According to DFT (r2SCAN), the (131) surface of CoNi2B3 (Cmcm) (remark: on (131), next to B and Ni) has a final-state energy for NH$_{3}$ dissociation onto adjacent sites (r2SCAN) of -1.27 eV.
According to DFT (r2SCAN), the C$_{4}$Cr$_{4}$Y(100) surface (I4/m) (remark: on (100), N next to Cr and Y, H to C) has a final-state energy for NH$_{3}$ dissociation onto adjacent sites (r2SCAN) of -2.07 eV.
According to DFT (r2SCAN), the CrNi$_{14}$Si(011) surface (Pmmm) (remark: on the CrNi7 side of (011), next to Cr and Ni) has a final-state energy for NH$_{3}$ dissociation onto adjacent sites (r2SCAN) of -1.46 eV.
According to DFT (r2SCAN), the N$_{2}$Sn$_{2}$Sr$_{5}$Zn(001) surface (P4/mmm) (remark: on the Sr2N side of (001), N next to Sr, H to N) has a final-state energy for NH$_{3}$ dissociation onto adjacent sites (r2SCAN) of -1.71 eV.
According to DFT (r2SCAN), the (112) surface of UAu2Al2 (P4/nmm) (remark: on (112), N next to U, H to Al, Au and U) has a final-state energy for NH$_{3}$ dissociation onto adjacent sites (r2SCAN) of -0.73 eV.
According to DFT (r2SCAN), the As$_{4}$Ba$_{2}$Ca(010) surface (Fdd2) (remark: on (010), N next to Ba and Ca, H to As) has a final-state energy for NH$_{3}$ dissociation onto adjacent sites (r2SCAN) of -0.47 eV.
According to DFT (r2SCAN), the (110) surface of Sr2ZnSnN2 (P4mm) (remark: on (110), N next to Sr, H to N) has a final-state energy for NH$_{3}$ dissociation onto adjacent sites (r2SCAN) of -1.04 eV.
At the DFT (r2SCAN) level, the Mn$_{4}$N$_{3}$(201) surface (Cmmm) (remark: on (201), next to Mn) shows a final-state energy for NH$_{3}$ dissociation onto adjacent sites (r2SCAN) of 0.13 eV.
According to DFT (r2SCAN), the (010) surface of Ba3Al12Se20 (Pmn21) (remark: on (010), nearest to Al) has a final-state energy for NH$_{3}$ dissociation onto adjacent sites (r2SCAN) of -2.17 eV.
According to DFT (r2SCAN), the BaLi$_{2}$Mg$_{2}$Si$_{2}$(10$\bar{1}$1) surface (R$\bar{3}$m) (remark: on (10−11), N next to Ba and Mg, H to Si) has a final-state energy for NH$_{3}$ dissociation onto adjacent sites (r2SCAN) of -0.82 eV.
According to DFT (r2SCAN), the (10-110) surface of Ba4As2Br (R-3m) (remark: on (1 0 −1 10), N next to Ba, H to As) has a final-state energy for NH$_{3}$ dissociation onto adjacent sites (r2SCAN) of -0.22 eV.
According to DFT (r2SCAN), the Ga$_{2}$S$_{8}$SrY$_{9}$(010) surface (P2/m) (remark: on the Sr2Y3GaS4 side of (010), N next to Y, H to Ga, Sr and Y) has a final-state energy for NH$_{3}$ dissociation onto adjacent sites (r2SCAN) of -1.09 eV.